Calculations on NbOF3 (P212121) with r2SCAN with spin–orbit coupling yield a hole-band spin splitting of 0.00 meV and a spin splitting of the conduction band of 0.00 meV.
With r²SCAN, we obtain for TaNiPd$_{2}$ (I4/mmm, no. 139) an elastic stiffness constant C$_{11}$ of 313 GPa, an elastic stiffness constant C$_{12}$ of 213 GPa, an elastic stiffness constant C$_{13}$ of 178 GPa, an elastic stiffness constant C$_{33}$ of 351 GPa, an elastic stiffness constant C$_{44}$ of 117 GPa and an elastic stiffness constant C$_{66}$ of 151 GPa.